Simulation summary

compound	space group	system	functional	lowest optical phonon at the zone centre (negative if imaginary) [cm⁻¹]
KNbCl6	#216	biaxially strained by +2.4% in the (001) plane	SevenNet-l3i5+D3(BJ) (machine-learned potential)	-28.97